Simulation summary

We ran r2SCAN ΔSCF on r2SCAN+rVV10 geometries on a surface Ru atom (bonded to 6 Al and 4 Ru, and to 2 Si of the adsorbate; 0.1 Å above the adsorbate-free surface's top heavy atom) beside reacted Si2Cl6 (split into Cl3Si2 (on Ru) and 3 × Cl (on Al and Ru)) on bare RuAl (110) substrate (coverage 1.00 per nm²) (remark: its lab check passed, but had no case like this; other products may be lower) and found that its core-level Ru 3d5/2 binding-energy shift (relative to the substrate's own line) is 0.69 eV, its initial-state part of the Ru 3d5/2 shift (relative to the substrate's own line) is 0.48 eV and its final-state (screening) part of the Ru 3d5/2 shift (relative to the substrate's own line) is 0.21 eV.